First-principles data

Formula & Symmetry & System & Functional & Result \\
\hline
Ge2C3 & R3m & biaxially strained by -1.5% in the (0001) plane & GFN1-xTB (tight binding) & density of states N(E) averaged over approximately E_F ± 0.2 eV 0.133 states/eV per atom \\
CoCuSi4 & R-3m & P = 8 GPa & PBE & density of states N(E) averaged over approximately E_F ± 0.2 eV 0.260 states/eV per atom \\
IrMoO4 & - & sheet & LDA & density of states N(E) averaged over approximately E_F ± 0.2 eV 0.432 states/eV per atom \\
WReO6 & P4/mmm & - & PBE & density of states N(E) averaged over approximately E_F ± 0.2 eV 0.166 states/eV per atom \\
TiTaCo3Al3 & R-3m & - & PBEsol & density of states N(E) averaged over approximately E_F ± 0.2 eV 0.630 states/eV per atom \\
PdPtSe2 & R3m & on the lattice of PdPtTe2 & rev-vdW-DF2 & density of states N(E) averaged over approximately E_F ± 0.2 eV 0.638 states/eV per atom; average band velocity magnitude at E_F 5.081 10⁵ m/s \\
B1 VC & - & - & r2SCAN & density of states N(E) averaged over approximately E_F ± 0.2 eV 0.532 states/eV per atom; average band velocity magnitude at E_F 4.968 10⁵ m/s \\
B33 CuZr & - & biaxially strained by -3% in the (100) plane & PBEsol & density of states N(E) averaged over approximately E_F ± 0.2 eV 1.013 states/eV per atom; average band velocity magnitude at E_F 2.507 10⁵ m/s; energy difference ΔE with respect to the unstrained lattice 17.40 meV atom⁻¹; average in-plane normal stress (+ tensile, − compressive) -4.856 GPa \\